Calculated properties

DFT (r2SCAN) run on W₃MoS₂O₆ (space group #8) finished: harmonic mean of the directional hole effective masses = 0.648 m0
GFN1-xTB (tight binding) run on B₃P₂N (space group #36) finished: harmonic mean of the directional hole effective masses = 0.565 m0, VRH shear modulus G = 182.0 GPa, VRH Young's modulus = 425.3 GPa, highest phonon frequency at q = 0 for the cell used in the calculation = 901.5 cm-1, formation energy referenced to the P63mc phases of BN and BP = 215.2 meV per atom, VRH Poisson's ratio = 0.169
DFT (PBE) run on SrCaHfZrO₆ (space group #82) finished: harmonic mean of the directional hole effective masses = 1.070 m0
DFT (PBEsol) run on Y₃GaO₆ (space group #146) (remark: doubtful) finished: harmonic mean of the directional hole effective masses = 2.651 m0
DFT-LDA run on Si₃H (space group #164) finished: harmonic mean of the directional hole effective masses = 0.302 m0
revTPSS run on Bi₂Sb₂S₃Te₃ (space group #12), two-dimensional crystal, N = 2 layers finished: harmonic mean of the directional hole effective masses = 0.568 m0
DFT (PBEsol) run on InGaAu₂S₆ (space group #1) (remark: doubtful) finished: harmonic mean of the directional hole effective masses = 1.018 m0
PBE+D3 run on MgGeO₃ ilmenite (remark: doubtful) finished: harmonic mean of the directional hole effective masses = 2.030 m0
SCAN run on HfPt₂S₆ (space group #162), two-dimensional crystal, 1L finished: harmonic mean of the directional hole effective masses = 2.256 m0
DFT (PBE) run on Sn₃O₄ (space group #135) finished: harmonic mean of the directional hole effective masses = 1.036 m0
DFT (PBE) run on AuAlC₂N₄ (space group #12) (remark: doubtful) finished: harmonic mean of the directional hole effective masses = 0.886 m0
DFT-LDA run on Sc2TaNbO8 (space group Cm) finished: harmonic mean of the directional hole effective masses = 6.914 m0
PBE+D3(BJ) run on Hf₄TiS₁₀ (space group #12), two-dimensional crystal, N = 2 layers finished: harmonic mean of the directional hole effective masses = 0.238 m0
PBE+D3(BJ) run on WMo₂S₆ (space group #8), two-dimensional crystal, N = 2 layers finished: harmonic mean of the directional hole effective masses = 1.057 m0
PBEsol+D3 run on KAgSb2S4 (space group C2) finished: harmonic mean of the directional hole effective masses = 0.351 m0
r2SCAN+D3(BJ) run on Janus SnSSe, two-dimensional crystal, 1L finished: harmonic mean of the directional hole effective masses = 0.388 m0
PBE+D3(BJ) run on rhombohedral WS₂, two-dimensional crystal, 1L finished: harmonic mean of the directional hole effective masses = 0.417 m0
DFT (PBE) run on HfTiZr₂O₈ (space group #111) (remark: doubtful) finished: harmonic mean of the directional hole effective masses = 2.318 m0
DFT-LDA run on CdCl₂ (space group #166), two-dimensional crystal, 1L finished: harmonic mean of the directional hole effective masses = 1.036 m0
DFT (PBEsol) run on Li₄SrN₂ (space group #141) finished: harmonic mean of the directional hole effective masses = 4.308 m0
DFT-LDA run on rhombohedral GeSe, two-dimensional crystal, N = 2 layers finished: harmonic mean of the directional hole effective masses = 1.213 m0
rSCAN run on BaSrAlNbO₆ (space group #139) (remark: doubtful) finished: harmonic mean of the directional hole effective masses = 1.451 m0
PBE+D3 run on Cd₂Zn₂Te₃Se (space group #42) finished: harmonic mean of the directional hole effective masses = 0.147 m0
r2SCAN+D3(BJ) run on CsKAgInCl₆ (space group #216) (remark: doubtful) finished: harmonic mean of the directional hole effective masses = 0.653 m0
DFT (r2SCAN) run on MgCd₄HgSeS₅ (space group #8) finished: harmonic mean of the directional hole effective masses = 0.424 m0, formation energy referenced to the Cm phases of MgCd₄HgSe₆ and MgCd₄HgS₆ = 6.366 meV per atom
DFT (r2SCAN) run on In2Ga2P3As (space group Amm2) finished: harmonic mean of the directional hole effective masses = 0.173 m0
GFN1-xTB (tight binding) run on HfGeSi4N8 (space group Pm) finished: harmonic mean of the directional hole effective masses = 2.958 m0, VRH shear modulus G = 32.00 GPa, VRH Young's modulus = 89.83 GPa, highest phonon frequency at q = 0 for the cell used in the calculation = 991.6 cm-1, VRH Poisson's ratio = 0.403, isotropic aggregate VP = 6.569 km s⁻¹
DFT-LDA run on In₂Ga₃AlAs₃P₃ (space group #1) finished: harmonic mean of the directional hole effective masses = 0.141 m0, formation energy referenced to the C2 phases of In₂Ga₃AlAs₆ and In₂Ga₃AlP₆ = 4.295 meV per atom
DFT (PBE) run on CsKAgSbCl₆ (space group #216) finished: harmonic mean of the directional hole effective masses = 0.422 m0, highest phonon frequency at q = 0 for the cell used in the calculation = 258.3 cm-1
DFT (PBEsol) run on Tl₃AsS₃ (space group #160) finished: harmonic mean of the directional hole effective masses = 0.362 m0
optB88-vdW run on YSc₃InN₅ (space group #44) finished: harmonic mean of the directional hole effective masses = 0.466 m0
r2SCAN+D3(BJ) run on WSSe (space group #164), two-dimensional crystal, N = 4 layers finished: harmonic mean of the directional hole effective masses = 0.685 m0